First-principles data

Sc9Ga3O2 (scandium gallium oxide) [P-3m1], (10-10) facet, top layer ScGa, then 2 Sc and, on the other side, top layer 2 Sc, then ScGaO, 2 Sc and ScGaO; r²SCAN; average surface energy: 1.45 J m-2; mean surface stress (fxx + fyy)/2 (tension positive): 1.2 N/m
MgHfZrPd [P4mm], (101) surface, ending in half a plane of Hf over Pd and, on the other side, ending in half a plane of Hf over Zr; r²SCAN; average surface energy: 1.77 J m-2; mean surface stress (fxx + fyy)/2 (tension positive): 1.8 N/m